formula; system; method; remark; magnetic moment of the Co solute [μB]
hcp Ru (11-21)[1-100] symmetrical tilt grain boundary containing Co; substitutional at Ru site, 2.39 solute atoms/nm²; GGA-PBEsol; the functionals differ on the solute's moment; 0.81